Calculated properties

- AgCuAs₂O₄ in P1, triclinic: HSE06 (remark: doubtful: it includes the strain energy of another functional's geometry) mixing energy relative to CuAsO₂ and AgAsO₂ in the C2 structure 20.30 meV per atom